{"formula": "Ca4ZnO5", "sg": "I4", "xc": "r2SCANh", "remark": "without LO-TO splitting", "ω_max(Γ) [cm^-1]": 460}
{"formula": "K11Pt4H4S8O24Br2Cl7", "sg": "P1", "case": "NM calculation", "xc": "r²SCAN", "ΔE_f [eV/atom]": -1.53}
{"formula": "Ti-V-Mn compound TiV2Mn2", "sg": "I4/mmm", "case": "(107) surface plane", "xc": "r²SCAN", "γ_surf [J m-2]": 2.47}
{"formula": "Ba4GeO3", "sg": "P21/m", "xc": "r²SCAN", "compression modulus [GPa]": 56}
{"formula": "Si31P2Se32S31", "sg": "P1", "xc": "vdW-DF3-opt2", "ΔE_f [eV/atom]": -0.48}
{"formula": "pyrochlore holmium dititanate", "case": "ion: O, by: vacancy, directions: 3", "xc": "r2SCAN+U (on a learned potential's structures, which DFT didn't relax again where its forces were small, with any size correction from that potential's own relaxations)", "migration barrier E_m for 3D O diffusion by the vacancy mechanism [eV]": 0.35}
{"formula": "sodium mercury telluride Na16Hg3Te8", "sg": "I4/mmm", "case": "(101) surface plane", "xc": "r2SCAN+rVV10", "γ_surf [J m-2]": 0.28}
{"formula": "SnClF2", "sg": "Cm", "xc": "r2SCAN+rVV10", "density ρ [g/cc]": 4.24, "energy relative to competing phases [meV per atom]": 3, "cohesive energy [eV/atom]": 3.81}
{"formula": "ScAsS", "sg": "Pnma", "xc": "r2SCANh", "cell volume per atom [Å3/atom]": 19.7}
{"formula": "Y2Te3", "sg": "R-3m", "xc": "r2SCAN+rVV10", "modulus of rigidity [GPa]": 16, "E [GPa]": 40}
{"formula": "lutetium scandium hafnium nitride Lu7ScHf6N14", "sg": "R-3", "xc": "GGA-PBEsol", "theoretical energy band gap [eV]": 0.00}
{"formula": "potassium barium niobium oxide K2Ba5Nb8O26", "sg": "C2/m", "case": "temperature: 1600", "xc": "PET-MAD, by heating in classical dynamics", "transition temperature T_tr for the first symmetry change of the mean structure (uMLIP molecular dynamics) [K]": 350}
{"formula": "Ru2Mo14Nb4B20H", "sg": "P1", "case": "NM calculation", "xc": "r²SCAN", "density ρ [g/cc]": 8.42, "cohesive energy [eV/atom]": 6.43, "DOS at E_F [per eV per atom]": 0.403}
{"formula": "magnesium aluminum vanadium oxide MgAl2V3O8", "sg": "R-3m", "xc": "r²SCAN", "density ρ [g/cc]": 4.29, "energy relative to competing phases [meV per atom]": 18, "cohesive energy [eV/atom]": 6.16}
{"formula": "NH4Cd2F5", "sg": "Pmmn", "xc": "HSE", "theoretical smallest direct gap [eV]": 6.04, "theoretical band gap with SOC [eV]": 5.76}
{"formula": "sodium aluminum tin phosphide NaAl2SnP3", "sg": "R3m", "case": "(11-20) surface plane", "xc": "r2SCAN+rVV10", "ionization potential [eV]": 4.74}
{"formula": "Nb4B2N3", "sg": "P-6m2", "xc": "a learned potential, on a structure that the potential relaxed and DFT didn't", "MLIP-relaxed volume (no DFT relaxation) [Å3/atom]": 10.10, "ΔE_f with both energy and relaxation from an ML potential instead of DFT [eV/atom]": -1.059, "MLP-predicted formation energy with respect to competing phases for a structure relaxed by the MLP only, without DFT [meV per atom]": 80}
{"formula": "Sc5Se2S6", "sg": "P4332", "case": "(111) surface plane", "xc": "r2SCAN+rVV10", "γ_surf [J m-2]": 0.68}
{"formula": "Cs6Pt5", "sg": "R-3", "case": "(3-1-21) surface", "xc": "r²SCAN", "remark": "perhaps lowered by a distortion", "γ_surf [J m-2]": 0.33}
{"formula": "Zr3FeSb3", "sg": "Cmc21", "xc": "r²SCAN", "density ρ [g/cc]": 7.64, "energy relative to competing phases [meV per atom]": 101, "cohesive energy [eV/atom]": 4.79, "DOS at E_F [per eV per atom]": 0.39}
{"formula": "Ti2VN3", "sg": "P63/mmc", "case": "(10-13) surface", "xc": "r²SCAN", "γ_surf [J m-2]": 1.94}
{"formula": "lithium titanium nitride Li11Ti24N36", "sg": "Pmmm", "case": "H_i", "xc": "r²SCAN", "interstitial hydrogen binding energy [eV]": 1.68, "volume occupied by a single inserted H atom [Å^3]": 1.7, "total magnetic moment of the cell with one extra H atom relative to the pristine cell [Bohr magnetons]": 0.00}
{"formula": "barium yttrium sulfide BaYS2", "sg": "R-3m", "case": "(0001) surface plane", "xc": "r²SCAN", "work function Φ [eV]": 2.60}
{"formula": "indium gallium iodide InGaI3", "sg": "P21/c", "xc": "HSE", "theoretical energy band gap [eV]": 2.89}
{"formula": "Zr4LaC2N3", "sg": "R-3m", "xc": "GGA-PBEsol", "compression modulus [GPa]": 225}
{"formula": "Be2Zn2Se3S", "sg": "Pmn21", "case": "carriers: holes", "xc": "HSE06 with spin-orbit coupling where it matters, averaged at 300 K, over all directions", "average hole effective mass (HSE06) [m0]": 0.59}
{"formula": "Cs-Co-In compound CsCo3In4", "sg": "R-3m", "xc": "r2SCAN+rVV10", "compression modulus [GPa]": 37}
{"formula": "Y4SrSi3O13", "sg": "P21/m", "xc": "r²SCAN", "modulus of rigidity [GPa]": 60, "E [GPa]": 154}
{"formula": "potassium cadmium oxide K2CdO2", "sg": "Pbcn", "xc": "r2SCAN+rVV10", "density ρ [g/cc]": 3.95, "energy relative to competing phases [meV per atom]": -20, "cohesive energy [eV/atom]": 3.11}
{"formula": "ScAsO3", "sg": "P6322", "xc": "r2SCAN+rVV10", "modulus of rigidity [GPa]": 27, "E [GPa]": 68}
{"formula": "TlGe52Bi", "sg": "R3m", "xc": "r2SCANh", "ΔE_f [eV/atom]": 0.04}
{"formula": "thallium hafnium nitride TlHf2N3", "sg": "P21/m", "xc": "r²SCAN", "net magnetization [Bohr magnetons per atom]": 0.00}